Compound & Theory & Remark & Result \\
\hline
a-Hf0.8Al0.2O1.9 & r2SCAN with HSE06's shift & a learned potential made the glass & calculated Tauc gap 5.49 eV; refractive index at 633 nm 2.037 \\
a-As37Se39Te24 & r2SCAN with HSE06's shift & a learned potential made the glass; this method failed a lab check: Tauc gap, between like materials & calculated Tauc gap 1.10 eV \\
amorphous Hf59Ta41 oxide & r2SCAN+rVV10 & a learned potential made the glass & density 8.658 g/cm³; Young's modulus 127 GPa; mean coordination of the cations 6.12; mean bond length 2.056 Å; formation energy -3.42 eV/atom \\
amorphous Ge8Te76Se16 & r2SCAN+rVV10 & a learned potential made the glass & density 5.422 g/cm³; Young's modulus 18.3 GPa; mean coordination 2.35; mean bond length 2.722 Å; formation energy 0.0740 eV/atom \\
SiO$_{2}$-Al$_{2}$O$_{3}$-HfO$_{2}$ glass (34.7 mol% HfO$_{2}$ and 19.8 mol% Al$_{2}$O$_{3}$, balance SiO$_{2}$) & r2SCAN meta-GGA & a learned potential made the glass & static dielectric constant 8.89 \\
a-Ta0.58Ti0.42O2.29 & r2SCAN with HSE06's shift & a learned potential made the glass & calculated Tauc gap 4.28 eV; refractive index at 633 nm 2.222 \\
amorphous Nb44Ti38W11Si7 oxide & r2SCAN with HSE06's shift & a learned potential made the glass & calculated Tauc gap 4.07 eV; refractive index at 633 nm 2.152 \\
amorphous Ta50Lu33Hf17 oxide & r2SCAN+rVV10 & a learned potential made the glass & density 8.627 g/cm³; Young's modulus 112 GPa; mean coordination of the cations 6.17; mean bond length 2.096 Å; formation energy -3.38 eV/atom \\
a-Hf0.44Al0.34Ta0.22O1.94 & r2SCAN with HSE06's shift & a learned potential made the glass & calculated Tauc gap 5.05 eV; refractive index at 633 nm 1.994 \\
a-AlHfOxNy (Al:Hf = 74:26, O:N = 77:23) & r2SCAN with HSE06's shift & a learned potential made the glass & calculated Tauc gap 4.53 eV; refractive index at 633 nm 1.936 \\
amorphous Ta64Ba36 oxide & r2SCAN+rVV10 & a learned potential made the glass & density 6.884 g/cm³; Young's modulus 64.3 GPa; mean coordination of the cations 6.39; mean bond length 2.337 Å; formation energy -3.19 eV/atom \\
a-SiCaOxNy (Si:Ca = 69:31, O:N = 65:35) & r2SCAN meta-GGA & a learned potential made the glass & static dielectric constant 8.84 \\
amorphous Hf56Ti44 oxide & r2SCAN with HSE06's shift & a learned potential made the glass & calculated Tauc gap 4.16 eV; refractive index at 633 nm 2.214 \\
a-Ta0.71Al0.17Y0.12O2.21 & r2SCAN+rVV10 & a learned potential made the glass & density 6.714 g/cm³; Young's modulus 89.1 GPa; mean coordination of the cations 5.47; mean bond length 1.983 Å; formation energy -3.14 eV/atom \\
a-As22Ge39Te39 & r2SCAN+rVV10 & a learned potential made the glass & density 5.327 g/cm³; Young's modulus 30.5 GPa; mean coordination 3.01; mean bond length 2.606 Å; formation energy 0.0775 eV/atom \\
a-Ta0.87Ba0.13O2.305 & r2SCAN with HSE06's shift & a learned potential made the glass & calculated Tauc gap 4.60 eV; refractive index at 633 nm 2.084 \\
a-Ge15S47Te38 & r2SCAN+rVV10 & a learned potential made the glass & density 3.988 g/cm³; Young's modulus 16.8 GPa; mean coordination 2.41; mean bond length 2.421 Å; formation energy -0.0616 eV/atom \\
a-As14Ga18Ge25Se43 & r2SCAN with HSE06's shift & a learned potential made the glass & refractive index at 1550 nm 3.328 \\
amorphous In43Zn32Hf25 oxide & r2SCAN meta-GGA & a learned potential made the glass & static dielectric constant 17.7 \\
a-As41S37Se22 & r2SCAN with HSE06's shift & a learned potential made the glass & refractive index at 1550 nm 2.635 \\
a-HfScAlZrOxNy (Hf:Sc:Al:Zr = 42:28:22:8, O:N = 78:22) & r2SCAN with HSE06's shift & a learned potential made the glass & calculated Tauc gap 3.87 eV; refractive index at 633 nm 2.203 \\
a-In0.82Zn0.18O1.41 & r2SCAN with HSE06's shift & a learned potential made the glass & refractive index at 633 nm 2.177 \\
a-Ti0.56Ta0.37Lu0.07O2.15 & r2SCAN with HSE06's shift & a learned potential made the glass & calculated Tauc gap 4.20 eV; refractive index at 633 nm 2.255 \\
a-Al0.56Y0.25Hf0.13Ta0.06O1.625 & r2SCAN with HSE06's shift & a learned potential made the glass & calculated Tauc gap 5.30 eV; refractive index at 633 nm 1.860 \\
a-SiAlOxNy (Si:Al = 61:39, O:N = 40:60) & r2SCAN meta-GGA & a learned potential made the glass & static dielectric constant 8.59 \\
amorphous Ti72La28 oxide & r2SCAN+rVV10 & a learned potential made the glass & density 4.795 g/cm³; Young's modulus 109 GPa; mean coordination of the cations 6.28; mean bond length 2.151 Å; formation energy -3.49 eV/atom \\
a-As31In17Se23Te29 & r2SCAN with HSE06's shift & a learned potential made the glass & refractive index at 1550 nm 3.578 \\
a-Ga0.46Zn0.37W0.17O1.57 & r2SCAN with HSE06's shift & a learned potential made the glass & calculated Tauc gap 3.94 eV; refractive index at 633 nm 1.953 \\
amorphous Si78B22 oxide & r2SCAN+rVV10 & a learned potential made the glass & density 2.144 g/cm³; Young's modulus 54.5 GPa; mean coordination of the cations 3.77; mean bond length 1.575 Å; formation energy -2.88 eV/atom \\
a-Sb11Si13Te76 & a learned potential & - & density 5.271 g/cm³; number density 27.84 atoms/nm³; mean coordination 2.631 \\
amorphous Si59C21H20 at 2.322 g/cm³ & r2SCAN meta-GGA & a learned potential made the glass & static dielectric constant 12.1 \\
a-Ge14S49Sb37 & r2SCAN with HSE06's shift & a learned potential made the glass & refractive index at 1550 nm 3.329 \\